DFT results

Q: What does DFT (r2SCAN) give for orthorhombic ordered TiGe0.5Si1.5 [C2221, #20]?
A: The cell volume per atom is 14.4 Å³ per atom.